Simulation summary

## Hf3SnS7Se (space group P3m1)
r2SCAN+D3(BJ) results
unit cell dimension a: 3.645 Å
lattice parameter c: 23.70 Å
density: 5.830 g cm⁻³
mean NN distance: 2.553 Å

## trigonal Al2TeO6 (space group P-31m)
LDA results
cell volume per atom: 9.1 Å³ per atom

## Nb3SnS5Se3 (space group P3m1), at 1.5 GPa
GFN1-xTB (tight binding) results
DOS near EF (about ±0.4 eV): 0.860 states/eV per atom

## tetragonal OCl2 (space group I41/amd), P = 0.5 GPa
HSE06+D3 results
remark: doubtful
hole effective mass (harmonic mean over directions): 3.623 m_0